DFT results

As incorporated on the Ga sublattice in zinc indium gallium oxide (ZnInGaO4) in #160 (ordered model, q = 0, orientational average) was studied in r²SCAN + T-matrix and Boltzmann transport (remark: this method missed its lab check; the real, disordered material conducts heat much less well; rough, as an atom is too loosely held to be harmonic), where its threshold defect concentration (lowering the lattice thermal conductivity at 300 K by 10%) equals 1.3e+19 cm⁻³ and its threshold defect concentration (lowering the lattice thermal conductivity at 300 K by 50%) equals 3.3e+20 cm⁻³. A substitutional Au impurity in cubic diamond (C) (charge state -1, 2 unpaired electrons, free-carrier scattering neglected) was studied in HSE06 (partly with r²SCAN force constants) + T-matrix and Boltzmann transport (remark: the same calculation in r2SCAN missed its lab check on dopants that give free carriers; leaves out scattering by the defect's spin or reorientation; rough, as its spin state depends on the k-points), where its threshold defect concentration (lowering the lattice thermal conductivity at 300 K by 10%) equals 2.7e+17 cm⁻³ and its threshold defect concentration (lowering the lattice thermal conductivity at 300 K by 50%) equals 8.3e+18 cm⁻³. Sb incorporated on the P sublattice in zinc blende BP (zero net charge) was studied in PBEsol (partly with r²SCAN force constants) + T-matrix and Boltzmann transport (remark: the same calculation in r2SCAN missed its lab check), where its threshold defect concentration (lowering the lattice thermal conductivity at 300 K by 10%) equals 9.9e+17 cm⁻³ and its threshold defect concentration (lowering the lattice thermal conductivity at 300 K by 50%) equals 2.7e+19 cm⁻³. Zr incorporated on the Ga sublattice in beta-Ga2O3 in #12 (defect of charge +1 on the octahedral gallium site, ignoring scattering by free electrons and holes, mean over crystal directions) was studied in HSE06 (partly with r²SCAN force constants) + T-matrix and Boltzmann transport (remark: the same calculation in r2SCAN missed its lab check on dopants that give free carriers; the defect's scattering is probably a little low), where its threshold defect concentration (lowering the lattice thermal conductivity at 300 K by 10%) equals 9.4e+19 cm⁻³. Within PBEsol (partly with r²SCAN force constants) + T-matrix and Boltzmann transport, interstitial P in 4H-SiC in P63mc (4H polytype, charge +1, no free-carrier scattering, averaged over directions) (remark: the same calculation in r2SCAN missed its lab check on dopants that give free carriers; the defect's scattering is probably a little low; from a small supercell, whose images affect the defect strongly) is found to have a threshold defect concentration (lowering the lattice thermal conductivity at 300 K by 10%) of 2e+18 cm⁻³ and a threshold defect concentration (lowering the lattice thermal conductivity at 300 K by 50%) of 3.4e+19 cm⁻³. Al incorporated on the Si sublattice in zinc blende Ge0.5Si0.5 (ordered cell, defect charge -1, scattering by free carriers not included) was studied in r²SCAN + T-matrix and Boltzmann transport (remark: this method missed its lab check on dopants that give free carriers; the change in the bonds probably reaches beyond the atoms calculated; the real, disordered material conducts heat much less well), where its threshold defect concentration (lowering the lattice thermal conductivity at 300 K by 10%) equals 3.1e+19 cm⁻³ and its threshold defect concentration (lowering the lattice thermal conductivity at 300 K by 50%) equals 4.8e+20 cm⁻³. The gallium monovacancy (V_Ga) in gallium nitride (GaN) (charge state -3, free-carrier scattering neglected, directionally averaged) was studied in r²SCAN + T-matrix and Boltzmann transport (remark: this method missed its lab check on dopants that give free carriers; the defect's scattering is probably a little low; a lower structure may have been missed; this charge state may not be the stable one), where its threshold defect concentration (lowering the lattice thermal conductivity at 300 K by 10%) equals 3.7e+18 cm⁻³ and its threshold defect concentration (lowering the lattice thermal conductivity at 300 K by 50%) equals 4.9e+19 cm⁻³. Within HSE06 (partly with r²SCAN force constants) + T-matrix and Boltzmann transport, N incorporated on the O sublattice in rutile GeO2 (charge state 0, 1 unpaired electron, isotropic average) (remark: the same calculation in r2SCAN missed its lab check; leaves out scattering by the defect's spin or reorientation) is found to have a threshold defect concentration (lowering the lattice thermal conductivity at 300 K by 10%) of 5.2e+20 cm⁻³.